crystal & case & method & remark & result \\
\hline
SnSSe on PtSe$_2$ with the S plane at the interface (S-Sn-Se upward), sliding from AbC AbC to AbC BcA stacking & site order bottom to top, uppercase = anion, coherently strained layers & optB86b-vdW & not checked against measurements & lattice parameter 3.729 Å; change in the potential step ΔV = V(vacuum above) − V(vacuum below) -44.1 mV; switchable 2D polarization (half the absolute change in out-of-plane dipole moment per unit area) 0.195 pC/m \\
a parallel bilayer of CdI2-type ZnBr2 on ZrSe2 sliding from AbC AbC to AbC BcA stacking & sites lettered from the bottom, anions in capitals, strained to a common lattice & rev-vdW-DF2 & not checked against measurements & lattice parameter 3.759 Å; change in the potential step ΔV = V(vacuum above) − V(vacuum below) -52.9 mV; switchable 2D polarization (half the absolute change in out-of-plane dipole moment per unit area) 0.234 pC/m \\
MoSSe (Se-Mo-S upward) sliding atop MoSSe (S-Mo-Se upward) from AbA BcB to AbA CaC stacking & compressed along the stacking direction at 8 GPa, stacking written bottom first, anions in caps & rev-vdW-DF2 & not checked against measurements & unit-cell parameter frozen at the single-layer value 3.228 Å; change in the potential step ΔV = V(vacuum above) − V(vacuum below) 212.1 mV; switchable 2D polarization (half the absolute change in out-of-plane dipole moment per unit area) 0.939 pC/m; monolayer 2D elastic constant C11 126.2 N/m; monolayer 2D elastic constant C12 28.2 N/m \\
Al$_2$Te$_3$ bilayer (α-In$_2$Se$_3$ type) with the upper layer fourfold side up on the lower layer fourfold side down, sliding from AbBcA BaCcB to AbBcA CbAaC & bottom-up stacking notation, uppercase anions & optB86b-vdW & not checked against measurements & unit-cell parameter frozen at the single-layer value 4.090 Å; change in the potential step ΔV = V(vacuum above) − V(vacuum below) -109.2 mV; switchable 2D polarization (half the absolute change in out-of-plane dipole moment per unit area) 0.484 pC/m; monolayer 2D elastic constant C11 77.4 N/m; monolayer 2D elastic constant C12 26.6 N/m \\